LDA gives CdZn2PAs (space group P4mm) (remark: doubtful: it includes the strain energy of another functional's geometry) a ΔHf of 0.07 eV/atom.
PBE gives BaSrHf2O6 (space group Fm-3m) a ΔHf of -3.43 eV/atom.
PET-MAD-S 1.6 (machine-learned potential) gives CdHgTe2 (space group #166) a ΔHf of -0.23 eV/atom.
WC predicts that Cs2TaNbO6 (space group #123) has a ΔHf of -2.43 eV/atom.